Simulation summary

When LiGaSe2 (No. 33) is calculated with r2SCAN, the magnetic moment per atom is 0.0 μ_B/atom.
We ran PBEsol on PbNb2CCl2 (P-3m1) and found that its magnetic moment per atom is 0.0 μ_B/atom.
We ran rev-vdW-DF2 on Sn2SeS (No. 31) and found that its magnetic moment per atom is 0.0 μ_B/atom.
When Sm3CuSnS7 (P63) is calculated with r2SCAN (remark: 4f moments left out), the magnetic moment per atom is 0.0 μ_B/atom.
We ran r2SCAN on TmRh3B2 (No. 191) (remark: 4f moments left out) and found that its magnetic moment per atom is 0.0 μ_B/atom.
We ran r2SCAN on HfRh6Si3P (No. 187) and found that its magnetic moment per atom is 0.0 μ_B/atom.
We ran HSE06 on RbBeAs (No. 12) and found that its magnetic moment per atom is 0.0 μ_B/atom.
We ran r2SCAN+D4 on Y2Al2O5Cl2 (No. 139) and found that its magnetic moment per atom is 0.0 μ_B/atom.